bcc Mo Σ5 (001) twist grain boundary containing Au, one solute atom per 0.99 nm²; RPBE (remark: the same calculation in r2SCAN missed its lab check); energy change on moving the solute from a substitutional site in bulk Mo to the most stable segregation site: -1.12 eV